DFT results

According to r2SCAN+rVV10, orthorhombic Ag3F8P [C222] has an a-axis hole mass m_h,a of 5.3 m0, a hole eff. mass (c direction) of 10 m0 and a m*_h,b of 31 m0.
At the DFT-r2SCAN level, orthorhombic CaHf2O6Sr [Imm2] shows an a-axis hole mass m_h,a of 1.1 m0, a hole eff. mass (c direction) of 1.4 m0 and a m*_h,b of 5.2 m0.
At the r2SCAN+U level, tetragonal Cl2F5K3Mn2 [I4/mmm] shows a m_h (∥ ab) of 18 m0 and a hole eff. mass (c direction) of 8.8 m0.
According to DFT-r2SCAN, Ag7VF12 [R-3] has a m_h (∥ ab) of 2.5 m0 and a hole eff. mass (c direction) of 6.6 m0.
At the r2SCAN+rVV10 level, rhombohedral Cl8Ga2LiTl [R-3] shows a m_h (∥ ab) of 7.9 m0 and a hole eff. mass (c direction) of 6.7 m0.
According to r2SCAN+U, LaCeBr6 [P-6] has a hole eff. mass (c direction) of 12 m0.
At the DFT-r2SCAN level, tetragonal AgO [I4_1/a] shows a m_h (∥ ab) of 1.2 m0 and a hole eff. mass (c direction) of 1.9 m0.
At the r2SCAN+U level, triclinic FeO3Ti [P1] shows a hole effective mass m_h* at 30° from the (100) normal of 13 m0 and a valence-band hole effective mass at an angle of 17° to the reciprocal axis c* of 32 m0.
According to r2SCAN+rVV10, monoclinic Li2Se4Tl2U [C2/m] has a m*_h,b of 1.0 m0 and a hole effective mass at 16 degrees from the crystallographic a direction of 32 m0.
According to r2SCAN+rVV10, orthorhombic AgBiK2 [Cmcm] has a hole eff. mass (c direction) of 1.7 m0, an a-axis hole mass m_h,a of 1.9 m0 and a m*_h,b of 2.0 m0.
At the r2SCAN+rVV10 level, triclinic C9H13Cl3N2O [P-1] shows a hole effective mass along a direction 7° from [111] of 39 m0.
According to r2SCAN+rVV10, monoclinic Cs2GeHgS4 [C2] has a hole effective mass at 9 degrees from the crystallographic a direction of 3.2 m0, a m*_h,b of 3.8 m0 and a valence-band hole effective mass at an angle of 9° to the reciprocal axis c* of 5.9 m0.